Within a mean-field microkinetic model on optB88-vdW//rev-vdW-DF2 (worse than guessing on published processes), thermal atomic layer deposition of Ru on Ru(101̄5) from Ru(chd)(CO)₃ and H₂, with the metal precursor dosed first (doses: 10 Pa for 2 s then 100 Pa for 10 s, with 5 s purges, chd: 1,3-cyclohexadiene) (remark: this model missed its lab check; every site acts as a step edge in the model; the precursor already loosens a ligand as it lands; the model has no sink for the precursor's carbon, so any that stays limits growth; unlimited, CVD-like growth from an endless supply of gas, with solid C favoured; not yet steady) is found to have a net Ru growth per cycle (200 °C) of 1.6 atoms/nm².